Simulation summary

Ta5WAl2C4 in P-3m1, neutral Ta self-interstitial (Ta(i)), 48-site supercell | r2SCAN (remark: doubtful: the cells may differ in a second way, such as a distortion that only some of them made, so their differences needn't come from the stated change) | largest shift of a host atom 2.843 Å
NaCuS in P63/mmc, neutral interstitial O (O(i)), 24-site supercell | HSE06 | largest shift of a host atom 0.235 Å
InB5N4As2 in Cm, neutral B vacancy (V(B)) (site 1 of 5), 36-site supercell | r2SCAN | largest shift of a host atom 0.511 Å
BaSrTe2 in R-3m, neutral Cu interstitial, 28-atom cell | r2SCAN | largest shift of a host atom 0.194 Å